Simulation summary

DFT-PBE gives Ti12Zn2TlSn (P-6m2) (remark: doubtful: it includes the strain energy of another functional's geometry) a ΔEf of -0.08 eV per atom.

DFT-PBEsol gives TaCo3 (R-3m) (-1.2% biaxial strain in the (0001) plane) an electronic density of states near the Fermi level (within about 0.4 eV) of 1.059 states/eV per atom, an E_strained − E_unstrained of 6.050 meV atom⁻¹ and a half-trace of the in-plane stress tensor (compression negative) of -7.164 GPa.

DFT-PBE predicts that Al2NP (P3m1) has a lowest zone-centre optic mode frequency (negative when imaginary) of 81.90 cm-1.

DFT (LDA) predicts that SnSi2O6 (C222) (-0.8% biaxial strain in the (001) plane) has a theoretical Eg^dir of 3.137 eV.

DFT-PBE gives Ge2AlTaO6 (Fm-3m) an electron band mass of 0.28 m_e.

PET-OMAD-S (machine-learned potential) predicts that Pb2SnTiO6 (R3m) (-1% biaxial strain in the (0001) plane) has an E_strained − E_unstrained of 2.284 meV atom⁻¹ and a half-trace of the in-plane stress tensor (compression negative) of -2.894 GPa.

DFT-PBEsol gives ordered Mg0.5Cd0.5Sc2Se4 (F-43m) a mass per unit volume of 4.566 g/cm³, a mean nearest-neighbour distance of 2.612 Å, a lattice parameter a of 11.13 Å and an average nearest-neighbor distance at the 4-coordinate Cd site of 2.603 Å.

WC gives LaInN2 (P4/mmm) (at 12 GPa) (remark: doubtful) an average electron speed at the Fermi level of 3.267 10⁵ m/s.

DFT (r2SCAN) gives ordered PbZr0.5Ti0.5O3 (Pmm2) (remark: doubtful: it includes the strain energy of another functional's geometry) a ΔEf of -2.68 eV per atom.

DFT-PBEsol predicts that FeSn2 (Fmmm) (+1% uniaxial strain along [001]) has a magnetization M of 0.00 μ_B/atom.

DFT-PBEsol gives ordered Ta0.125Nb0.875C (P2/m) (+1% biaxial strain in the (001) plane) a d_max from Nb to its first coordination shell of 2.241 Å and a strain along the (001) plane normal of -0.712 %.

LAK gives SnSi3CGe3 (Pmm2) an atomic volume of 20.3 Å3/atom.

PET-OMat-S (machine-learned potential) predicts that In3V2As3 (R32) has an atomic volume of 20.3 Å3/atom.

RPBE gives ordered Cs0.2Rb0.8 (C2/m) (remark: doubtful) a N(EF) of 0.885 states/eV per atom.

WC gives PdNi3Si4 (Pm) an electronic density of states near the Fermi level (within about 0.2 eV) of 0.272 states/eV per atom.

DFT-PBE predicts that Al3P2As (Pmm2) (+3.6% shear strain between [001] and [100]) has a directionally averaged hole effective mass (harmonic mean) of 0.317 m_e, an E_strained − E_unstrained of 5.034 meV atom⁻¹ and a shear stress τ of 2.065 GPa.